Computed values

Compound  Symmetry  Case  Method  Remark  Result
HfNbPtS6  P3m1, #156  -  vdW-DF3-opt2  -  ΔEf -1.13 eV/atom
CsTlZn2P2  P-3m1, #164  -  HSE06  -  ΔEf -0.27 eV/atom
Cs2PdNiH6  P-3m1, #164  -  r²SCAN  -  mh* (harmonic average over directions) 0.404 m_e; VRH shear modulus G 11.66 GPa; modulus of elasticity (Hill average) 30.46 GPa; C11 34.46 GPa; C12 15.49 GPa
AuAgBr5  C2/m  -0.8% biaxial strain in the (100) plane  rev-vdW-DF2  -  V/N 31.4 A^3/atom
Ta2W3C2N3  P3m1, #156  -  MACE-MPA-0 (machine-learned potential)  -  VRH shear modulus G 112.5 GPa; modulus of elasticity (Hill average) 301.1 GPa; C11 491.8 GPa; C12 219.3 GPa; C13 205.2 GPa; C33 564.1 GPa
Mn4GaC2As  P-6m2, #187  ferromagnetic configuration  AM05  -  calculated band gap 0.00 eV
Pt7Ni  Fm-3m, #225  -3% strain along [111], no Poisson relaxation  HSEsol  -  calculated band gap 0.00 eV
Ta5Cu3  P4/mmm  -  PET-OMAD-S (machine-learned potential)  -  ΔEf 0.07 eV/atom
Co3Ge2S2  R-3m, #166  shear strain of +2.25% between the [0001] and [1-100] directions  LDA  -  N(E) within ~0.2 eV of EF 0.614 states/eV per atom; near-EF spin polarization 14.03 %; largest atomic spin magnetic moment 0.159 μ_B; strain energy 1.679 meV per atom; shear component of the stress tensor 1.846 GPa
K2HgGeSe4  I-42m, #121  -  TPSS  -  V/N 28.2 A^3/atom
Mg2HgZnSe3S  Cm, #8  under 4.5 GPa  HSE06  -  V/N 23.5 A^3/atom
C5H4O3  P21/c  at 4 GPa  r²SCAN+D3(BJ)  -  calculated band gap 3.46 eV
Nb5Ag  Cmmm  -1.6% uniaxial strain along [001]  GGA-PBEsol  -  N(E) within ~0.2 eV of EF 0.942 states/eV per atom; strain energy 2.308 meV per atom; tension-positive uniaxial stress -2.741 GPa
Re6CoNi  P-6m2  -  LDA  -  N(E) within ~0.2 eV of EF 0.818 states/eV per atom
carbon ditelluride  P42/mnm, #136  under 2 GPa  HSE06+D3(BJ)  -  calculated band gap 0.42 eV
LaCrO4  I41/a  spins alternating (001) planes  r²SCAN  -  largest atomic spin magnetic moment 0.958 μ_B; energy relative to the FM-initialized state 3.20 meV per Cr atom
NiRh3Co4  P4mm, #99  uniaxial strain ε = -1.5% along [110]  GGA-PBEsol  -  V/N 11.6 A^3/atom
VAlO3  P63/mmc  spins 90° spiral  GGA-PBEsol  -  magnetization M 0.00 μB per atom
paraelectric barium monoaluminate  -  +2.4% strain along [0001], no Poisson relaxation  r²SCAN  -  electron effective mass m* 0.45 m_e
1T-niobium disulphide  -  under 2 GPa  GFN1-xTB (tight binding)  -  N(E) within ~0.2 eV of EF 1.069 states/eV per atom; average band velocity magnitude at EF 2.199 10⁵ m/s
Mo2ZnC  R-3m, #166  -  HSEsol+SOC  -  calculated band gap 0.00 eV
SrMg2Ti2O7  Cm, #8  ordered, space group Cm, 50% unlike pairs  r²SCAN  doubtful  electron effective mass m* 1.23 m_e
PN2Cl5  P1, #1  under 1.5 GPa  PBEsol0  -  calculated lowest direct bandgap 5.206 eV
Lu2NBi  P4/nmm, #129  -  GGA-PBEsol  -  V/N 21.2 A^3/atom